| compound | symmetry | method | shear modulus [GPa] | Young's modulus [GPa] |
|---|---|---|---|---|
| ScAg3Zn8 | P3m1 | r2SCAN | 35 | 94 |